First-principles data

Task: estimate the DFT-r2SCAN result for the barium lead oxide Ba2Pb3O8 (space group No. 12).
Answer: shear elastic modulus 27.8 GPa, Young modulus 75.3 GPa, ν 0.36, volumetric mass density 7.37 g/cm^3, bulk modulus under hydrostatic loading 85.6 GPa and Ranganathan–Ostoja-Starzewski anisotropy index 1.0

Q: What does DFT-r2SCAN give for SrAg2Zn4 (space group I4/mmm)?
A: The shear elastic modulus is 28.7 GPa, the Young modulus is 75.8 GPa, the ν is 0.32, the volumetric mass density is 7.34 g/cm^3, the bulk modulus under hydrostatic loading is 70.9 GPa and the Ranganathan–Ostoja-Starzewski anisotropy index is 1.1.

Q: What does DFT-r2SCAN give for Zr2Sn (space group P63/mmc)?
A: The shear elastic modulus is 59.2 GPa, the Young modulus is 151 GPa, the ν is 0.28, the volumetric mass density is 7.54 g/cm^3, the bulk modulus under hydrostatic loading is 113 GPa and the Ranganathan–Ostoja-Starzewski anisotropy index is 0.24.

Q: What does DFT-r2SCAN give for the copper aluminum sulfide Cu4AlS4 (space group No. 121)?
A: The shear elastic modulus is 31.7 GPa, the Young modulus is 83.8 GPa, the ν is 0.32, the volumetric mass density is 4.45 g/cm^3, the bulk modulus under hydrostatic loading is 79.5 GPa and the Ranganathan–Ostoja-Starzewski anisotropy index is 0.53.

Q: What does DFT-r2SCAN give for Ru4Al3B2 (space group P4/mmm)?
A: The shear elastic modulus is 124 GPa, the Young modulus is 317 GPa, the ν is 0.28, the volumetric mass density is 7.99 g/cm^3, the bulk modulus under hydrostatic loading is 241 GPa and the Ranganathan–Ostoja-Starzewski anisotropy index is 0.28.

Q: What does r²SCAN+U+rVV10 give for the chromium fluoride CrF5 (space group No. 57)?
A: The shear elastic modulus is 10.9 GPa, the Young modulus is 27.2 GPa, the ν is 0.25, the volumetric mass density is 3.16 g/cm^3, the bulk modulus under hydrostatic loading is 16.6 GPa and the Ranganathan–Ostoja-Starzewski anisotropy index is 1.4.

Task: estimate the DFT-r2SCAN result for Ti4Ir5Ga intermetallic (space group No. 123).
Answer: shear elastic modulus 97.4 GPa, Young modulus 258 GPa, ν 0.32, volumetric mass density 13.8 g/cm^3, bulk modulus under hydrostatic loading 245 GPa and Ranganathan–Ostoja-Starzewski anisotropy index 0.26

Q: What does DFT-r2SCAN give for CsLaS2O8 (space group No. 14)?
A: The shear elastic modulus is 16.5 GPa, the Young modulus is 42.0 GPa, the ν is 0.27, the volumetric mass density is 4.07 g/cm^3, the bulk modulus under hydrostatic loading is 27.8 GPa and the Ranganathan–Ostoja-Starzewski anisotropy index is 1.2.
In the lab, it shows a density of 4.19 g/cm³ (monoclinic).

Task: estimate the DFT-r2SCAN result for HfZr2Ir2In3 intermetallic (space group No. 38).
Answer: shear elastic modulus 61.5 GPa, Young modulus 161 GPa, ν 0.31, volumetric mass density 11.3 g/cm^3, bulk modulus under hydrostatic loading 137 GPa and Ranganathan–Ostoja-Starzewski anisotropy index 0.42

Q: What does r²SCAN+rVV10 give for the calcium antimonide Ca5Sb4 (space group No. 64)?
A: The shear elastic modulus is 21.2 GPa, the Young modulus is 54.6 GPa, the ν is 0.29, the volumetric mass density is 4.19 g/cm^3, the bulk modulus under hydrostatic loading is 42.4 GPa and the Ranganathan–Ostoja-Starzewski anisotropy index is 0.86.

Q: What does r²SCAN+rVV10 give for ordered Ba0.25Sr0.75Cu (space group No. 156)?
A: The shear elastic modulus is 10.2 GPa, the Young modulus is 26.9 GPa, the ν is 0.31, the volumetric mass density is 4.30 g/cm^3, the bulk modulus under hydrostatic loading is 23.2 GPa and the Ranganathan–Ostoja-Starzewski anisotropy index is 1.7.

Q: What does DFT-r2SCAN give for Ag5Zn4Al intermetallic (space group No. 123)?
A: The shear elastic modulus is 25.5 GPa, the Young modulus is 71.0 GPa, the ν is 0.39, the volumetric mass density is 8.81 g/cm^3, the bulk modulus under hydrostatic loading is 109 GPa and the Ranganathan–Ostoja-Starzewski anisotropy index is 19.

Task: estimate the r²SCAN+U+rVV10 result for C6H12CaMnO12 (space group No. 15).
Answer: shear elastic modulus 14.3 GPa, Young modulus 37.4 GPa, ν 0.31, volumetric mass density 2.11 g/cm^3, bulk modulus under hydrostatic loading 29.5 GPa and Ranganathan–Ostoja-Starzewski anisotropy index 1.9

Q: What does DFT-r2SCAN give for ScRh2Si (space group Cmcm)?
A: The shear elastic modulus is 77.3 GPa, the Young modulus is 203 GPa, the ν is 0.31, the volumetric mass density is 7.77 g/cm^3, the bulk modulus under hydrostatic loading is 176 GPa and the Ranganathan–Ostoja-Starzewski anisotropy index is 0.32.

Q: What does r²SCAN+U give for VAlSbO6 (space group No. 102)?
A: The shear elastic modulus is 137 GPa, the Young modulus is 344 GPa, the ν is 0.26, the volumetric mass density is 5.42 g/cm^3, the bulk modulus under hydrostatic loading is 235 GPa and the Ranganathan–Ostoja-Starzewski anisotropy index is 0.91.

Task: estimate the r²SCAN+rVV10 result for the barium titanium antimonide Ba4TiSb4 (space group No. 137).
Answer: shear elastic modulus 16.1 GPa, Young modulus 41.8 GPa, ν 0.30, volumetric mass density 4.98 g/cm^3, bulk modulus under hydrostatic loading 34.1 GPa and Ranganathan–Ostoja-Starzewski anisotropy index 0.72

Q: What does DFT-r2SCAN give for Y2Pd2Ag intermetallic (space group No. 127)?
A: The shear elastic modulus is 28.8 GPa, the Young modulus is 78.2 GPa, the ν is 0.36, the volumetric mass density is 7.72 g/cm^3, the bulk modulus under hydrostatic loading is 90.8 GPa and the Ranganathan–Ostoja-Starzewski anisotropy index is 0.41.

Q: What does r²SCAN+rVV10 give for ZnF6 (space group P-1)?
A: The shear elastic modulus is 10.4 GPa, the Young modulus is 27.5 GPa, the ν is 0.32, the volumetric mass density is 3.40 g/cm^3, the bulk modulus under hydrostatic loading is 19.6 GPa and the Ranganathan–Ostoja-Starzewski anisotropy index is 5.6.

Task: estimate the r²SCAN+rVV10 result for C4H8CdF4MoN2O4 (space group No. 154).
Answer: shear elastic modulus 11.9 GPa, Young modulus 31.0 GPa, ν 0.30, volumetric mass density 2.88 g/cm^3, bulk modulus under hydrostatic loading 22.3 GPa and Ranganathan–Ostoja-Starzewski anisotropy index 0.86

Task: estimate the DFT-r2SCAN result for calcite LuBO3 (space group No. 167).
Answer: shear elastic modulus 70.4 GPa, Young modulus 184 GPa, ν 0.31, volumetric mass density 6.89 g/cm^3, bulk modulus under hydrostatic loading 154 GPa and Ranganathan–Ostoja-Starzewski anisotropy index 0.98
Measurements on LuBO3 (phase not stated) find a density of 6.9 g/cm³.

Q: What does DFT-r2SCAN give for the barium copper sulfide BaCu4S4 (space group No. 87)?
A: The shear elastic modulus is 26.9 GPa, the Young modulus is 72.2 GPa, the ν is 0.34, the volumetric mass density is 5.09 g/cm^3, the bulk modulus under hydrostatic loading is 77.3 GPa and the Ranganathan–Ostoja-Starzewski anisotropy index is 0.88.

Q: What does DFT-r2SCAN give for the copper gold sulfide Cu3AuS2 (space group No. 1)?
A: The shear elastic modulus is 19.3 GPa, the Young modulus is 52.4 GPa, the ν is 0.36, the volumetric mass density is 7.13 g/cm^3, the bulk modulus under hydrostatic loading is 50.7 GPa and the Ranganathan–Ostoja-Starzewski anisotropy index is 3.1.

Q: What does r²SCAN+rVV10 give for ZnIn2Bi intermetallic (space group No. 123)?
A: The shear elastic modulus is 9.0 GPa, the Young modulus is 25.6 GPa, the ν is 0.42, the volumetric mass density is 8.54 g/cm^3, the bulk modulus under hydrostatic loading is 50.5 GPa and the Ranganathan–Ostoja-Starzewski anisotropy index is 4.1.

Q: What does DFT-r2SCAN give for normal spinel SnMg2O4 (space group No. 227)?
A: The shear elastic modulus is 73.0 GPa, the Young modulus is 190 GPa, the ν is 0.30, the volumetric mass density is 4.88 g/cm^3, the bulk modulus under hydrostatic loading is 158 GPa and the Ranganathan–Ostoja-Starzewski anisotropy index is 1.1.
Experiment gives it a density of 4.864 g/cm³ (spinel, X-ray density).

Task: estimate the DFT-r2SCAN result for SrY3Al8 intermetallic (space group No. 156).
Answer: shear elastic modulus 54.6 GPa, Young modulus 132 GPa, ν 0.20, volumetric mass density 3.76 g/cm^3, bulk modulus under hydrostatic loading 73.8 GPa and Ranganathan–Ostoja-Starzewski anisotropy index 0.16

Q: What does r²SCAN+U give for the barium zinc vanadium fluoride BaZnVF7 (space group No. 14)?
A: The shear elastic modulus is 29.3 GPa, the Young modulus is 76.6 GPa, the ν is 0.31, the volumetric mass density is 4.87 g/cm^3, the bulk modulus under hydrostatic loading is 65.9 GPa and the Ranganathan–Ostoja-Starzewski anisotropy index is 0.43.

Q: What does DFT-r2SCAN give for Y2Rh2Zn15 (space group R-3m)?
A: The shear elastic modulus is 50.9 GPa, the Young modulus is 131 GPa, the ν is 0.29, the volumetric mass density is 7.76 g/cm^3, the bulk modulus under hydrostatic loading is 103 GPa and the Ranganathan–Ostoja-Starzewski anisotropy index is 0.18.

Q: What does DFT-r2SCAN give for BaSm2CuO5 (space group Pnma)?
A: The shear elastic modulus is 64.1 GPa, the Young modulus is 164 GPa, the ν is 0.28, the volumetric mass density is 7.44 g/cm^3, the bulk modulus under hydrostatic loading is 124 GPa and the Ranganathan–Ostoja-Starzewski anisotropy index is 0.27.

Task: estimate the DFT-r2SCAN result for HfTaNbIr (space group F-43m).
Answer: shear elastic modulus 80.0 GPa, Young modulus 213 GPa, ν 0.33, volumetric mass density 15.5 g/cm^3, bulk modulus under hydrostatic loading 213 GPa and Ranganathan–Ostoja-Starzewski anisotropy index 0.12

Q: What does r²SCAN+rVV10 give for C20H30MnN16O4S2 (space group No. 2)?
A: The shear elastic modulus is 4.6 GPa, the Young modulus is 12.4 GPa, the ν is 0.36, the volumetric mass density is 1.54 g/cm^3, the bulk modulus under hydrostatic loading is 13.2 GPa and the Ranganathan–Ostoja-Starzewski anisotropy index is 2.8.

Q: What does r²SCAN+U+rVV10 give for the cesium sodium chromium chloride Cs2NaCrCl6 (space group No. 225)?
A: The shear elastic modulus is 16.7 GPa, the Young modulus is 41.7 GPa, the ν is 0.25, the volumetric mass density is 3.45 g/cm^3, the bulk modulus under hydrostatic loading is 27.4 GPa and the Ranganathan–Ostoja-Starzewski anisotropy index is 0.06.

Q: What does DFT-r2SCAN give for Mg3ZrRh4 (space group P4/mmm)?
A: The shear elastic modulus is 71.1 GPa, the Young modulus is 183 GPa, the ν is 0.29, the volumetric mass density is 7.75 g/cm^3, the bulk modulus under hydrostatic loading is 142 GPa and the Ranganathan–Ostoja-Starzewski anisotropy index is 0.02.